Simulation summary

Within HISS, a Si vacancy near the interface of SiO2 on Si(001) under 1.5% biaxial tension (7.6 Å into the Si from interface 1, at a site bonded to 4 Si, Fermi level at the VBM of Si, against Si) (remark: one site in one model; not checked against measurements) is found to have a formation energy for a defect charge of +2 of 4.49 eV, a formation energy for a defect charge of +1 of 4.24 eV, a formation energy for a defect charge of 0 of 4.62 eV and a formation energy for a defect charge of -1 of 5.33 eV.

Within PBE0-D3(BJ)/SMD//B3LYP-D4, hydrolytic cleavage of the gallium–arsenic bond of the GaAs model compound Ga(OH)₂(H₂O)-AsH₂ by H2O in an aqueous medium (hydrolyzed in pure water, 6 more waters included explicitly) (remark: this method missed its lab check; includes the metal's uptake of water; the metal may hold too few waters) is found to have a G(reactant complex) − G(separated reactants) at 25 °C of -18.9 kJ/mol, a ΔG‡ of the first step (H transfer) measured from the separated reactants at 25 °C of 50.8 kJ/mol, a Gibbs energy of the reaction intermediate referenced to the infinitely separated reactants (bond still intact, nothing newly coordinated to the metal except water, 25 °C) of 14.8 kJ/mol and a Gibbs energy ΔG of the post-reactive complex relative to the reactants at infinite separation (25 °C) of -7.3 kJ/mol.

the reaction Al(CH3CH(CH2)CH3)2(CH3CH(CH3)O)* → Al(CH3CH(CH2)CH3)(CH3CH(CH3)O)* + CH3CH(CH2)CH3* on Al-terminated γ-TiAl(110) was studied in harmonic transition-state theory on rev-vdW-DF2 (remark: this method missed its lab check on barriers), where its log10 of the forward rate constant in s⁻¹ at 200 °C equals 11.7, its log10 of the forward rate constant in s⁻¹ at 300 °C equals 11.9, its log10 of the forward rate constant in s⁻¹ at 400 °C equals 12.0, its log10 kb (s⁻¹ per site, unit coverages) at 300 °C equals 9.5 and its log₁₀ of the surface reaction probability per collision from the gas phase at 300 °C equals 0.0.

Within binary-encounter-Bethe (BEB) theory on Hartree-Fock orbitals with an ωB97M-V threshold, gaseous BCpCl2 (name: dichloro(cyclopentadienyl)borane) (remark: not checked against measurements) is found to have a total electron ionization (EI) cross-section maximum of 18.1 Å² and an energy of the electron-impact ionisation cross-section maximum of 74 eV.

Fᵢ diffusion in niobium trialuminide (#139) was studied in r2SCAN (remark: not checked against measurements; a lower path may have been missed; the barrier differs much at the rougher settings that chose the path), where its classical energy barrier to three-dimensional migration (no ZPE) equals 1.19 eV and its migration energy for three-dimensional diffusion including zero-point energy equals 1.19 eV.

Within B2GP-PLYP-D3(BJ)//ωB97X-D3(BJ), the gas-phase dissociative electron attachment e⁻ + AsCl2(SMe) → AsCl2 + SMe⁻ (remark: not checked against measurements) is found to have a thermodynamic threshold (T = 0 K) of 0.76 eV.

Within harmonic transition-state theory on r2SCAN+rVV10//rev-vdW-DF2, the conversion of surface-bound MoF₅ and AlH₂ into surface-bound MoF₄ and AlH₂F on Mo(110) (remark: the same calculation in rev-vdW-DF2 missed its lab check on barriers) is found to have a log10 k_fwd (s⁻¹ per site, unit coverages) at 200 °C of 7.4, a log10 k_fwd (s⁻¹ per site, unit coverages) at 300 °C of 8.1, a log10 k_fwd (s⁻¹ per site, unit coverages) at 400 °C of 8.6 and a log10 kb (s⁻¹ per site, unit coverages) at 300 °C of -3.8.

low-density amorphous InGaZnO₄ (mass density 5.53 g/cm³) containing an H_i defect (mean value for oxygen positions surrounded by 1 In, 1 Ga and 2 Zn) was studied in r2SCAN (remark: a learned potential made the glass; not checked against measurements), where its ΔE vs the average O site for the +1 charge state equals 0.05 eV.

Within LAK on r2SCAN geometries, an O atom (bonded to 3 In and 1 Zn; 3.87 Å from the defect) at interstitial H (charge -1; as a hydroxyl; nearest metals Zn at 2.4 Å, Zn at 2.5 Å, In at 2.5 Å, In at 2.6 Å and In at 2.7 Å) in amorphous indium-zinc oxide (1:1 In:Zn) (remark: such values missed their lab check; a learned potential made the glass; it may ionize in a larger cell; metals trap two of the electrons, and in HSE06 such forms are almost never as stable as charge +1; includes a lasting rearrangement of the glass) is found to have a nuclear quadrupole coupling constant C_Q of ¹⁷O of 2.86 MHz.

Within ωB97M-V//r2SCAN+rVV10, the reaction Ru(EtCp)* + H2 → RuH* + EtCpH on β-Si3N4(0001) with 6.0 OH and 6.0 NH per nm², carrying the product of O-H* + Ru(EtCp)2 → O-Ru(EtCp)* + EtCpH (in-plane cell area 1.50 nm²) (remark: not checked against measurements; a structure isn't fully relaxed; the slab has a lower form) is found to have a reaction energy to the fully separated products, referenced to the separated reactants of 3.29 eV and an energy cost of desorbing the volatile by-product of 2.98 eV.

polar orthorhombic (Pca21) ZrO2 with Y on 6.25% of the cation sites, Ti on 3.12% of the cation sites and compensating vacancies on 1.56% of the O sites (stress-free, one quasi-random Zr29Y2TiO63 cell, single domain, axis 1 the long one and 3 along the polarization as counted from fluorite) was studied in LDA (remark: not checked against measurements; uncertain, as one strain is very soft), where its piezoelectric coefficient d31 equals 0.3 pm/V, its piezoelectric coefficient d32 equals -3.0 pm/V, its piezoelectric coefficient d15 equals -0.8 pm/V and its piezoelectric coefficient d24 equals 10.9 pm/V.

the electron-induced cleavage of a free RuH(CO)₃ molecule into neutral RuH(CO)₂, the CO⁺ fragment ion and 2 outgoing electrons was studied in PBE0-D3(BJ)//ωB97X-D3(BJ) (remark: not checked against measurements), where its thermodynamic threshold (T = 0 K) equals 15.70 eV.